Computed values

r²SCAN run on α-cristobalite SiO2(101) with 4.9 single silanols per nm², recoil ejection of O from the surface, kick along the outward normal to the O atom, which has 2 O-Si bonds to the surface and lies 1.50 Å below the highest atom, 1.63 nm² cell at 0 K (remark: not checked against measurements) finished: unrelaxed binding energy of O (cost of removal as a neutral atom, all atoms fixed) = 9.55 eV
HSE06 (relaxed in HSE06) run on interstitial H in amorphous Ga-Zn oxide (Ga:Zn = 2:1), 168-atom sample no. 8, Fermi level at the conduction band minimum, against ½H2 (remark: a learned potential made the glass; the activation energy is too high, to judge by measurements) finished: ΔEf(min) + ΔEm(long-range) for charge state +1 = 1.19 eV
r²SCAN+rVV10 run on unsupported 5-cation-layer HfO2 (-111) slab cleaved from the monoclinic P21/c phase, after adsorption of 4 HF per 44 Å² on each of the two surfaces (remark: not checked against measurements) finished: mean surface M–(μ_3-O) bond distance = 2.09 Å, mean net Bader charge of surface O coordinated to 3 metal atoms = -1.29 e, mean surface M–(μ_4-O) bond distance = 2.17 Å, mean net Bader charge of surface O coordinated to 4 metal atoms = -1.33 e, ⟨M–H2O⟩ bond length for surface H2O on 1 metal center = 2.29 Å, ⟨q_Bader⟩ of μ_1-H2O at the surface = 0.05 e
DD-PBE0 on r²SCAN geometries run on one Co interstitial in porous carbon-doped oxide (SiCOH) with a methyl-to-Si ratio of 2/3, charge state q = +1, arithmetic mean over cells (remark: not checked against measurements; the glass is a bond-switching model; a saddle is unconfirmed; a lower path may be missing) finished: barrier for 10 Å migration out of its deepest site = 0.93 eV
optB88-vdW//rev-vdW-DF2 run on SiBr4* → SiBr3* + Br* on Mo(321) (remark: the same calculation in rev-vdW-DF2 missed its lab check; it probably has a faster way to split; no saddle, as the path falls straight to the products; a reactant or product has no intact minimum) finished: highest energy on the proposed pathway, relative to the vapor-phase reactant = -2.61 eV
transition-state theory on optB88-vdW//r²SCAN+rVV10 run on (0001) face of 4H-SiC with a single hydrogen atom on every outermost silicon, reaction Si-H* + MoO2Cl2 → Si-MoO2Cl* + HCl, surface cell area 0.98 nm², p = 10 Pa (remark: r2SCAN+rVV10 missed its lab check on sticking probabilities; a lower path may exist; on the hexagonally stacked one of this polytype's two terraces; with estimated vibrations) finished: lg(k/s⁻¹) for the reaction starting from the adsorbed state, 250 °C = -13.7
r²SCAN-D4/SMD//B3LYP-D4 run on cleavage of the Si–O bond by NH3 in water for the Si(OH)2F-OSi(OH)3 cluster model of SiO2, 3 additional explicit H₂O, etchant at 1 mol L⁻¹, associative reaction path (remark: this method missed its lab check; the change with temperature is unreliable) finished: log10(k_Eyring/s⁻¹) per bond at 80 °C with 1 mol/L etchant = -0.6
r²SCAN-D4/SMD//B3LYP-D4 run on aqueous etch step in which H3PO4 breaks the Si-N bond of Si(OH)2-NH in silicon nitride modeled as the ring cluster Si(OH)2NH(SiH2NH), 3 extra explicit H2O, [etchant] = 1 M, associative alternative to the lowest pathway found (remark: this method missed its lab check; rough, as a constrained structure stands in for a saddle; ωB97M-V's Si-N barriers are far below those from measured etch rates) finished: ΔG‡ at 25 °C (maximum rise in G from the reactants or any prior minimum) = 10.7 kJ/mol
r²SCAN run on InGaZnO4 (amorphous), Ga atom (bonded to 5 O; 3.72 Å from the defect) at an O vacancy holding one H (charge +1; as H on metal; the missing O was bonded to 2 Ga and 1 Zn; nearest metals Ga at 1.8 Å, Zn at 2.0 Å, Ga at 2.8 Å, In at 2.9 Å and In at 3.4 Å) (remark: such values missed their lab check; a learned potential made the glass; includes a lasting rearrangement of the glass) finished: ⁷¹Ga quadrupole coupling C_Q (eQV_zz/h) = -13.1 MHz, quadrupolar asymmetry = 0.41
r²SCAN ΔSCF on HSE06 geometries run on Al2O3 on (0001) GaN, N atom (bonded to 1 Al at 1.83 Å and 3 Ga at 1.93 to 1.96 Å; 1.1 Å into the GaN from the interface at the N face (000-1) of GaN) in a stack (remark: atoms' shifts narrowly missed their lab check; one small model of the interface; the glass has partly ordered) finished: ΔEB(N 1s) referenced to the average line position inside the GaN = -0.04 eV
LDA run on polar o-phase of Hf0.5Zr0.5O2 (Pca2_1) with Si substituting 6.25% of the cations and 3.12% of the O sites left vacant without charge compensation, σ = 0, single SQS configuration, Hf15Zr15Si2O62 (remark: not checked against measurements; the polar phase is strongly distorted) finished: cell length a = 5.192 Å, unit-cell edge b = 4.991 Å, lattice constant c = 4.993 Å
r²SCAN with HSE06 band edges run on wurtzite aluminum nitride, interstitial Mn (Mn(i)) (remark: a lower state may be missing; such peaks were too low in GaN) finished: luminescence peak if a centre of charge +2 captures an electron radiatively = 2.40 eV